| crystal | method | remark | adatom–Ta bond length (shortest) at the lowest-barrier diffusion transition state [Å] | Δz from the clean surface's topmost atom, at the saddle point of the hop with the lowest activation energy [Å] | net Bader charge at the saddle point of the lowest-energy hopping path [e] | absolute Hirshfeld spin moment of the adatom at the saddle point of the easiest hop [Bohr magnetons] |
|---|---|---|---|---|---|---|
| a single Ru adatom on Ta(110) with Ni in a quarter of its top layer | DFT (PBEsol) | the added element's arrangement is assumed | 2.33 | 1.78 | -0.70 | 0.00 |